| Crystal | Theory | Remark | 300 K min. thermal conductivity (Cahill-Pohl) [W m-1 K-1] | Cahill minimum lattice thermal conductivity κ_min at high temperature [W m-1 K-1] | Longitudinal speed of sound [km s⁻¹] | Transverse sound velocity [km s⁻¹] |
|---|---|---|---|---|---|---|
| glassy Si0.89Sr0.11O1.89 | r2SCAN+rVV10 | a learned potential made the glass | 0.97 | 1.1 | 5.42 | 3.28 |
| amorphous In61Zn39 oxide | r2SCAN+rVV10 | a learned potential made the glass | 0.89 | 1.0 | 4.99 | 2.44 |
| glassy Sn0.79Si0.13Zn0.08O1.92 | r2SCAN+rVV10 | a learned potential made the glass | 0.93 | 1.0 | 5.03 | 2.61 |
| glassy Ti0.51Mg0.49O1.51 | r2SCAN+rVV10 | a learned potential made the glass | 1.3 | 1.6 | 6.77 | 3.60 |
| glassy In0.51Ga0.32Al0.17O1.5 | r2SCAN+rVV10 | a learned potential made the glass | 0.97 | 1.1 | 5.23 | 2.67 |
| glassy SiCaOxNy (Si:Ca = 68:32, O:N = 77:23) | r2SCAN+rVV10 | a learned potential made the glass | 1.1 | 1.3 | 6.28 | 3.46 |
| glassy Al0.68Hf0.27La0.05O1.635 | r2SCAN+rVV10 | a learned potential made the glass | 1.1 | 1.3 | 5.99 | 3.15 |
| amorphous Si59Mg41 oxide | r2SCAN+rVV10 | a learned potential made the glass | 1.2 | 1.4 | 6.47 | 3.63 |
| glassy Ge26S74 | r2SCAN+rVV10 | a learned potential made the glass; its conductivities tend to be high | 0.30 | 0.30 | 2.44 | 1.32 |
| glassy Ge7Sb35Se58 | r2SCAN+rVV10 | a learned potential made the glass; its conductivities tend to be high | 0.26 | 0.26 | 2.24 | 1.17 |
| glassy Zn0.58Ga0.32Si0.1O1.26 | r2SCAN+rVV10 | a learned potential made the glass | 0.97 | 1.1 | 5.19 | 2.65 |
| glassy Sn0.62Al0.38O1.81 | r2SCAN+rVV10 | a learned potential made the glass | 1.1 | 1.3 | 5.90 | 3.20 |
| amorphous Ge28Te60Se12 | r2SCAN+rVV10 | a learned potential made the glass; its conductivities tend to be high | 0.25 | 0.25 | 2.24 | 1.21 |
| glassy AlSiBaOxNy (Al:Si:Ba = 74:18:8, O:N = 66:34) | r2SCAN+rVV10 | a learned potential made the glass | 1.3 | 1.6 | 7.39 | 4.10 |
| amorphous Sb45Ag5Se50 | r2SCAN+rVV10 | a learned potential made the glass; its conductivities tend to be high | 0.27 | 0.28 | 2.35 | 1.22 |
| glassy AlLaOxNy (Al:La = 73:27, O:N = 83:17) | r2SCAN+rVV10 | a learned potential made the glass | 1.1 | 1.3 | 6.18 | 3.27 |